First-principles data

We ran SevenNet-0 (machine-learned potential) on Ga2AlAsO7 in #8 (remark: without LO-TO splitting) and found that its top optical phonon is 951 cm⁻¹.
When GaGe2Bi in #122 is calculated with PET-OMat-S (machine-learned potential), the energy of formation is 0.11 eV per atom.
When NaSbOCl4 in #12 is calculated with BEEF-vdW, the lowest optical phonon at the zone centre (negative if imaginary) is -50.27 cm⁻¹.
We ran DFT (r2SCAN) on LaNbSe4 in C2/c and found that its calculated smallest direct gap is 0.428 eV.